* β-Si3N4 (0001) with surface densities of 6.0 nm⁻² for NH2 and 6.0 nm⁻² for NH, surface N atom (bonded to 2 Si, and to Ga of the adsorbate; 1.4 Å below the adsorbate-free surface's top heavy atom) beside the adsorbed product of the step N-GaMe2* + NH3 → N-GaMe(NH2)* + CH4 (earlier: GaMe3 binds at N-H and loses Me as CH4), adsorbed at an areal density of 0.67/nm²: PBEsol ΔSCF on r2SCAN+rVV10 geometries (remark: its lab check passed, but had no case like this; the product may have lower forms) N 1s XPS binding energy referred to the vacuum level of the surface before adsorption and calibrated to a single measured peak 400.33 eV, N 1s relative binding energy (substrate line set to zero) -0.22 eV
* (101) face of alpha-cristobalite SiO2 carrying 4.9 hydroxyls per square nanometre as single silanols, N atom (in Cl2H3HfN2; bonded to 2 H, N and Hf) of the adsorbed product of the step O-HfCl3* + N2H4 → O-HfCl2(NHNH2)* + HCl (earlier: HfCl4 binds at O-H and loses Cl as HCl), adsorbed at an areal density of 0.61/nm²: HSE06 ΔSCF on r2SCAN+rVV10 geometries (remark: its lab check passed, but had no case like this; the product may have lower forms) N 1s XPS binding energy referred to the vacuum level of the surface before adsorption and calibrated to a single measured peak 406.72 eV